Calculated properties

compound  space group  case  functional  distance from the Ag atom to its nearest neighbour, Se (charge +1) [Å]  displacement of the Ag atom from the lattice site (charge +1) [Å]  distance from the Ag atom to its nearest neighbour, Se (charge 0) [Å]  displacement of the Ag atom from the lattice site (charge 0) [Å]  distance from the Ag atom to its nearest neighbour, Se (charge -1) [Å]  displacement of the Ag atom from the lattice site (charge -1) [Å]
ordered Mg0.25Zn0.75Se  P-43m, No. 215  silver-for-zinc substitution, an ordered alloy  DD-RSH-CAM  2.55  0.06  2.58  0.00  2.60  0.00